[r2SCAN meta-GGA] Li4RhBeH4 [P4mm]: mass that the first step gives off as H2 = 0.35 %
[r2SCAN meta-GGA] AlMgH5 [P2_1/c, No. 14]: mass that the first step gives off as H2 = 5.37 %
[r2SCANh] Be7Mg3H20 [P2_1, No. 4]: mass that the first step gives off as H2 = 9.04 %
[r2SCAN meta-GGA] BeMgH4 [I4_1/a, No. 88]: mass that the first step gives off as H2 = 5.40 %